Relaxed structures from a DFT study of the step SiMe3(NMe2) → SiMe3* + NMe2* on bare W(110)

They can include metastable forms, forms that only their symmetry keeps from distorting, and reference structures, such as a clean host or a free molecule. Many lattices were held, and may come from another functional. Learned potentials proposed many of the starting structures, and made any amorphous part.

A slab (5 C, 15 H, 1 N, 1 Si and 64 W atoms), relaxed in r2SCAN+rVV10 with the first 32 atoms held:
86
Lattice="10.9511 0 0 -3.6504 10.3248 0 0 0 21" pbc="T T F"
W 0.913 1.291 4.75
W 3.65 1.291 4.75
W 6.388 1.291 4.75
W 9.126 1.291 4.75
W 0 3.872 4.75
W 2.738 3.872 4.75
W 5.475 3.872 4.75
W 8.213 3.872 4.75
W -0.913 6.453 4.75
W 1.825 6.453 4.75
W 4.563 6.453 4.75
W 7.301 6.453 4.75
W -1.825 9.034 4.75
W 0.913 9.034 4.75
W 3.65 9.034 4.75
W 6.388 9.034 4.75
W 0 0 6.985
W 2.738 0 6.985
W 5.476 0 6.985
W 8.213 0 6.985
W -0.913 2.581 6.985
W 1.825 2.581 6.985
W 4.563 2.581 6.985
W 7.301 2.581 6.985
W -1.825 5.162 6.985
W 0.913 5.162 6.985
W 3.65 5.162 6.985
W 6.388 5.162 6.985
W -2.738 7.744 6.985
W 0 7.744 6.985
W 2.738 7.744 6.985
W 5.475 7.744 6.985
W 0.904 1.296 9.228
W 3.632 1.294 9.22
W 6.381 1.299 9.219
W 9.121 1.293 9.222
W 0.015 3.868 9.22
W 2.745 3.861 9.224
W 5.488 3.863 9.226
W 8.226 3.868 9.208
W -0.907 6.453 9.213
W 1.824 6.454 9.216
W 4.561 6.452 9.209
W 7.303 6.454 9.215
W -1.834 9.038 9.226
W 0.913 9.03 9.208
W 3.649 9.034 9.203
W 6.388 9.036 9.215
W 3.659 5.185 11.343
W 6.4 5.204 11.333
W -2.724 7.728 11.345
W 5.465 7.748 11.349
W -0.903 10.305 11.327
W 1.819 10.286 11.33
W 4.542 10.307 11.338
W 4.597 2.62 11.424
W 10.004 2.585 11.373
W -1.809 5.152 11.35
W 0.91 5.176 11.352
W -0.011 7.733 11.367
W 2.74 7.734 11.357
W 7.29 2.548 11.452
W 1.864 2.588 11.468
W 7.287 10.312 11.466
N 5.928 2.565 13.193
H 2.771 2.767 13.385
H 7.43 9.386 13.377
H 5.835 0.435 13.53
Si 0.248 1.768 13.556
H 6.024 4.684 13.563
C 5.873 1.392 14.081
C 1.953 2.456 14.1
C 5.956 3.725 14.103
C -3.443 10.254 14.093
H -2.529 10.026 14.649
H 6.769 1.33 14.714
H 4.985 1.439 14.726
H 2.443 1.691 14.71
H 9.003 2.209 14.673
H 1.778 3.36 14.69
H -0.958 3.677 14.662
H 5.034 3.78 14.7
H 6.63 10.116 14.732
C 10.018 2.593 14.794
H 6.819 3.662 14.778
H -0.588 2.367 15.812

A slab (5 C, 15 H, 1 N, 1 Si and 64 W atoms), relaxed in rev-vdW-DF2 with the first 32 atoms held:
86
Lattice="10.9511 0 0 -3.6504 10.3248 0 0 0 21" pbc="T T F"
W 0.913 1.291 4.75
W 3.65 1.291 4.75
W 6.388 1.291 4.75
W 9.126 1.291 4.75
W 0 3.872 4.75
W 2.738 3.872 4.75
W 5.475 3.872 4.75
W 8.213 3.872 4.75
W -0.913 6.453 4.75
W 1.825 6.453 4.75
W 4.563 6.453 4.75
W 7.301 6.453 4.75
W -1.825 9.034 4.75
W 0.913 9.034 4.75
W 3.65 9.034 4.75
W 6.388 9.034 4.75
W 0 0 6.985
W 2.738 0 6.985
W 5.476 0 6.985
W 8.213 0 6.985
W -0.913 2.581 6.985
W 1.825 2.581 6.985
W 4.563 2.581 6.985
W 7.301 2.581 6.985
W -1.825 5.162 6.985
W 0.913 5.162 6.985
W 3.65 5.162 6.985
W 6.388 5.162 6.985
W -2.738 7.744 6.985
W 0 7.744 6.985
W 2.738 7.744 6.985
W 5.475 7.744 6.985
W 0.904 1.296 9.239
W 3.632 1.296 9.229
W 6.381 1.3 9.229
W 9.119 1.294 9.231
W 0.015 3.869 9.228
W 2.745 3.859 9.235
W 5.488 3.863 9.235
W 8.226 3.868 9.217
W -0.908 6.453 9.223
W 1.824 6.454 9.226
W 4.56 6.454 9.219
W 7.302 6.454 9.223
W -1.834 9.037 9.234
W 0.913 9.03 9.217
W 3.649 9.034 9.213
W 6.39 9.037 9.226
W 1.816 10.285 11.349
W 4.594 2.622 11.446
W 10.003 2.587 11.392
W -1.809 5.153 11.375
W 0.911 5.175 11.377
W 3.66 5.186 11.369
W 6.402 5.204 11.352
W -2.725 7.728 11.369
W -0.01 7.733 11.392
W 2.739 7.733 11.383
W 5.464 7.749 11.373
W -0.906 10.305 11.35
W 4.543 10.307 11.362
W 7.293 2.546 11.475
W 1.863 2.588 11.486
W 7.288 10.313 11.485
N 5.927 2.565 13.224
H 2.775 2.769 13.413
H 7.423 9.382 13.409
H 5.833 0.424 13.555
Si 0.229 1.784 13.591
H 6.022 4.696 13.588
C 5.87 1.388 14.113
C 1.949 2.467 14.135
C 5.958 3.73 14.135
C -3.464 10.259 14.13
H 8.979 2.221 14.728
H 1.777 3.383 14.725
H -0.977 3.706 14.703
H 5.033 3.786 14.744
H -2.547 10.035 14.701
H 6.774 1.323 14.753
H 4.975 1.432 14.764
H 2.435 1.694 14.755
C 10.001 2.614 14.845
H 6.833 3.671 14.811
H 6.596 10.118 14.765
H -0.596 2.391 15.869

A slab (5 C, 15 H, 1 N, 1 Si and 64 W atoms), relaxed in PBEsol with the first 32 atoms held:
86
Lattice="10.9511 0 0 -3.6504 10.3248 0 0 0 21" pbc="T T F"
W 0.913 1.291 4.75
W 3.65 1.291 4.75
W 6.388 1.291 4.75
W 9.126 1.291 4.75
W 0 3.872 4.75
W 2.738 3.872 4.75
W 5.475 3.872 4.75
W 8.213 3.872 4.75
W -0.913 6.453 4.75
W 1.825 6.453 4.75
W 4.563 6.453 4.75
W 7.301 6.453 4.75
W -1.825 9.034 4.75
W 0.913 9.034 4.75
W 3.65 9.034 4.75
W 6.388 9.034 4.75
W 0 0 6.985
W 2.738 0 6.985
W 5.476 0 6.985
W 8.213 0 6.985
W -0.913 2.581 6.985
W 1.825 2.581 6.985
W 4.563 2.581 6.985
W 7.301 2.581 6.985
W -1.825 5.162 6.985
W 0.913 5.162 6.985
W 3.65 5.162 6.985
W 6.388 5.162 6.985
W -2.738 7.744 6.985
W 0 7.744 6.985
W 2.738 7.744 6.985
W 5.475 7.744 6.985
W 0.903 1.296 9.21
W 3.631 1.296 9.204
W 6.38 1.298 9.201
W 9.121 1.291 9.206
W 0.016 3.867 9.204
W 2.745 3.862 9.206
W 5.488 3.864 9.208
W 8.226 3.869 9.191
W -0.908 6.452 9.197
W 1.823 6.454 9.201
W 4.561 6.454 9.195
W 7.303 6.454 9.198
W -1.836 9.038 9.211
W 0.912 9.031 9.193
W 3.647 9.035 9.188
W 6.388 9.036 9.199
W 9.998 2.589 11.336
W -1.808 5.155 11.319
W 0.912 5.178 11.322
W 3.66 5.188 11.314
W 6.4 5.202 11.304
W -2.725 7.725 11.316
W -0.01 7.733 11.335
W 2.739 7.734 11.329
W 5.463 7.746 11.32
W -0.908 10.303 11.297
W 1.817 10.288 11.3
W 4.542 10.304 11.31
W 7.291 2.545 11.41
W 1.863 2.591 11.441
W 4.595 2.625 11.386
W 7.285 10.311 11.441
N 5.933 2.566 13.135
H 2.807 2.777 13.274
H 7.429 9.342 13.269
H 5.881 0.426 13.454
Si 0.25 1.763 13.488
H 5.993 4.697 13.485
C 5.883 1.396 14.016
C 1.971 2.444 13.996
C 5.973 3.724 14.038
C -3.437 10.237 13.989
H -2.51 10.002 14.538
H 2.475 1.662 14.589
H 9.017 2.191 14.642
H 1.804 3.346 14.607
H -0.932 3.671 14.622
H 6.634 10.091 14.639
H 6.78 1.342 14.669
H 4.978 1.42 14.656
H 6.87 3.685 14.687
H 5.064 3.771 14.674
C -0.908 2.577 14.76
H -0.548 2.346 15.78
